{"formula": "Al3 Cu1 Rh4", "sg": "R-3m", "xc": "PBEsol", "volume [Å³/atom]": 13.0}
{"formula": "Ni5 Ti1", "sg": "Cmmm", "xc": "PBEsol", "elastic Debye temperature [K]": 496.7}
{"formula": "Cu2 O5 Se2 Sr3 Y2", "sg": "I4/mmm", "xc": "r²SCAN", "theoretical band gap [eV]": 1.64}
{"formula": "Al4 Co2 Ir1 Ni1", "sg": "Pmm2", "xc": "optB88-vdW", "net moment [μB/atom]": 0.09}